Calculated properties

Calculations on a (010) slab of HfMoSb4 (Cm) (3.6 Å film) with DFT (PBEsol) yield an E_surf of 1.12 J/m^2.
Calculations on a (0001) slab of W3Mo2 (R-3m) (13.6 Å film) with r2SCAN+rVV10 (remark: doubtful: it includes the strain energy of another functional's geometry) yield an E_surf of 4.11 J/m^2.
Calculations on a (110) slab of L10 FeNi (10.5 Å film) with MACE-MPA-0 (machine-learned potential) yield an E_surf of 2.58 J/m^2.
Calculations on a (110) slab of rocksalt tin selenide (12.6 Å film) with revTPSS yield an E_surf of 0.29 J/m^2.
Calculations on a (100) slab of Mg2CdZn2Te5 (I-4m2) (8.9 Å film) with PET-OMAD-S (machine-learned potential) yield an E_surf of 0.30 J/m^2.
With BEEF-vdW, we obtain for the (010) surface of Sc4NS (C2/m) (10.0 Å film) (remark: doubtful: it includes the strain energy of another functional's geometry) an E_surf of 1.45 J/m^2.
With HSE06 hybrid DFT, we obtain for a (100) slab of CaCo2SiP (I4mm) (5.7 Å film) (remark: doubtful: it includes the strain energy of another functional's geometry) an E_surf of 1.81 J/m^2.
Calculations on a (100) slab of Rh2Pt (I4/mmm) (6.8 Å film) with r2SCAN+SOC (remark: doubtful: it includes the strain energy of another functional's geometry) yield an E_surf of 2.42 J/m^2.
With DFT (PBEsol), we obtain for a (11-20) slab of Sc4SnC2Se (P-6m2) (5.1 Å film) an E_surf of 1.66 J/m^2.
Calculations on a (010) slab of Mg3Au2Zn4 (C2/m) (6.4 Å film) with N12 (remark: doubtful: it includes the strain energy of another functional's geometry) yield an E_surf of 1.02 J/m^2.
Calculations on a (110) slab of BaAuO2 (C2/m) (14.7 Å film) with SevenNet-0 (machine-learned potential) yield an E_surf of 0.56 J/m^2.
With PET-MAD-S 1.6+D3(BJ) (machine-learned potential), we obtain for a (100) slab of RaSr2F6 (I4/mmm) (8.4 Å film) an E_surf of 0.65 J/m^2.
Calculations on the (110) surface of ScZrRuIr (F-43m) (11.4 Å film) with r2SCAN+SOC yield an E_surf of 2.21 J/m^2.
Calculations on a (110) slab of orthorhombic dimolybdenum carbide (3.7 Å film) with r2SCAN+SOC (remark: doubtful: it includes the strain energy of another functional's geometry) yield an E_surf of 2.98 J/m^2.
Calculations on a (010) slab of Ca2PtP (Amm2) (4.3 Å film) with SevenNet-l3i5 (machine-learned potential) yield an E_surf of 0.65 J/m^2.
Calculations on a (110) slab of MoMn2Ga (P4/mmm) (8.4 Å film) with SevenNet-0 (machine-learned potential) yield an E_surf of 1.80 J/m^2.